DFT results

1. LaSH (P-6m2): PBEsol+D3(BJ) computed minimum direct band gap 2.376 eV
2. AlInS3 (Pm-3m): SevenNet-0 (machine-learned potential) (remark: without LO-TO splitting) maximum zone-center phonon frequency (no LO-TO splitting) 406 cm⁻¹
3. PdPt3Fe4 (Pmmm): hybrid DFT (HSE06) computed electronic band gap 0.00 eV
4. PdNi3PtCe (Imma): SevenNet-0 (machine-learned potential) (remark: without LO-TO splitting) maximum zone-center phonon frequency (no LO-TO splitting) 300 cm⁻¹